Calculated properties

amorphous HfO2 on monolayer WS2, O atom (bonded to 3 Hf at 2.00 to 2.30 Å; 3.5 Å from the defect's centre; 6.7 Å into the amorphous HfO2 from the interface) at an O vacancy (charge +2; 6.2 Å into the amorphous HfO2 from the interface) in a stack by r²SCAN ΔSCF on HSE06+D3(BJ) geometries (remark: atoms' shifts narrowly missed their lab check; one small model of the interface; includes a wider rearrangement of the stack) => ΔEB(O 1s) relative to the same atom in the defect-free system 0.89 eV
GeTe in R3m, polar rhombohedral structure, in tension along [2-1-10], other stresses relaxed by DFT (r2SCAN) => lowest normal-mode frequency of a small supercell at tensile strain ε = 2.5% (centre-of-mass translations omitted, negative for an unstable mode) 1.54 THz